First-principles data

Compound; Symmetry; Case; Functional; Theoretical minimum direct band gap [eV]
ordered Cd₀.₂₅Hg₀.₅Zn₀.₂₅S; I-42m; (100) surface plane, 14.3 Å thick film; HISS+SOC; 2.090
AuNbS₃; P2₁/m; 2D slab, 1 monolayer; HSE06+D3; 1.015
PtSSe; Cm; -; HSE06+D3; 0.618
PbF3; -; (001) film, about 9 Å thick, with Br for the outermost F; HSE06; 3.362